Simulation summary

Within r2SCAN+U, TaMoO4 (space group I4_1md) is found to have a density of 7.85 g/cm³ and an energy above competing phases of 11 meV/atom.

Within optB86b-vdW, 2H-niobium disulphide (space group P6_3/mmc) is found to have a density of 4.58 g/cm³, an energy above competing phases of 4 meV/atom and a states at Fermi level of 0.92 per eV per atom. Measurements on it find a density of 4.41 g/cm³ (hexagonal).

Within r2SCAN, CdGeN2 (space group Pna21) is found to have a density of 6.72 g/cm³, an energy above competing phases of -10 meV/atom and a cohesive energy of 3.72 eV/atom.

Within r2SCAN, K6NaMg7H8F13 (space group Pmm2) is found to have a density of 2.60 g/cm³, an energy above competing phases of 23 meV/atom and a cohesive energy of 3.70 eV/atom.

Within r2SCAN+rVV10, LiHoS2 (space group R-3m) is found to have a density of 4.94 g/cm³ and an energy above competing phases of -63 meV/atom.

MnIrAl4 (space group Pmmm) (without spin polarization) was studied in r2SCAN, where its density equals 7.32 g/cm³, its cohesive energy equals 4.58 eV/atom and its states at Fermi level equals 0.576 per eV per atom.

Within r2SCAN, Cu2InBSe4 (space group I-4) is found to have a density of 5.73 g/cm³, an energy above competing phases of 51 meV/atom and a cohesive energy of 3.66 eV/atom.

YPt (space group Cmcm) was studied in r2SCAN, where its density equals 10.65 g/cm³, its energy above competing phases equals 10 meV/atom, its cohesive energy equals 6.24 eV/atom and its states at Fermi level equals 0.68 per eV per atom.